RuO4 adsorbed on a full inhibitor layer of 1,2,4-triazole (bound by triazole → C2H2N3* + ½ H2; 5.4 per nm²), less one molecule per cell, on bare Cu(111) slab (1.48 nm² supercell) was studied in r2SCAN+rVV10 (remark: the inhibitors move aside, over an unknown barrier), where its shortest O–Cu distance between the molecule and the surface (O in the molecule, Cu in the surface) equals 1.96 Å, its precursor Ru height above the top non-hydrogen atom of the undisturbed layer equals -1.5 Å and its total Bader charge of the adsorbed molecule equals -1.89 e.
the gas-phase reaction Rh(EtCp)(chd) → Rh(EtCp) + chd (chd: 1,3-cyclohexadiene) was studied in ωB97M(2)//PBE0-D3(BJ) (remark: not checked against measurements), where its bond strength as the dissociation enthalpy at T = 298 K equals 377.9 kJ/mol.
an isolated pair of neutral B and Ti atoms (lowest electronic state found, relative to the separate atoms) was studied in scalar-relativistic r2SCAN (remark: not checked against measurements; r2SCAN's free Ti atom has a configuration that isn't the lowest in CCSD(T)), where its interatomic potential energy U(r) at r = 1.2 Å equals 5.405 eV, its interatomic potential energy U(r) at r = 1.3 Å equals 2.462 eV, its interatomic potential energy U(r) at r = 1.4 Å equals 0.603 eV, its interatomic potential energy U(r) at r = 1.5 Å equals -0.563 eV and its interatomic potential energy U(r) at r = 1.6 Å equals -1.266 eV.
Within DD-RSH-CAM, Ru_{La} in hexagonal lanthanum oxide (remark: a further charge may be stable; the carriers may be the host's own; a charge may not be stable) is found to have a highest stable charge q of 5 e.